Calculated properties

B3LYP-D4/C-PCM gives the fifth intermediate in the aqueous cleavage of the Si-N bond of Si(NHSiH3)3-NH2 (a cluster model of silicon nitride) by HF with H3PO4 (3 further explicit waters, etchant at 1 mol/L, its parts already together, associative path; at this point: adduct) a Si–N distance to the leaving group of 1.991 Å, a Si-F bond length (entering group) of 1.742 Å and an angle between the newly formed bond and the leaving-group bond of 179 degrees.
B3LYP-D4/C-PCM gives the first intermediate in the aqueous cleavage of the Si-N bond of Si(NH2)3-NH2 (a cluster model of silicon nitride) by HF with HCl (3 further explicit waters, etchant at 1 mol/L, its parts already together, associative path; at this point: adduct) a Si–N distance to the leaving group of 1.731 Å, a Si-F bond length (entering group) of 1.654 Å and an angle between the newly formed bond and the leaving-group bond of 113 degrees.
ωB97X-D3(BJ) predicts that the product complex of the gas-phase ligand exchange Cu(Me-amd) + SiH2Cl2 → CuCl + SiH2ClN(C(CH3)(NCH3))(CH3) (singlet; Me-amd: N,N'-dimethylacetamidinate) has a d(Si–N) for the bond formed by the reaction of 1.76 Å and a Si–N Mayer BO (bond made in the reaction) of 0.98.
B3LYP-D4/C-PCM predicts that the second transition state in the aqueous cleavage of the Si-N bond of Si(OH)3-NH2 (a cluster model of silicon nitride) by H3PO4 with H3O⁺ (3 further explicit waters, etchant at 1 mol/L, its parts already together, associative path; at this point: Si-N breaks and H transfer) has a Si–N distance to the leaving group of 3.046 Å and a magnitude of the imaginary vibrational frequency of 126 cm⁻¹.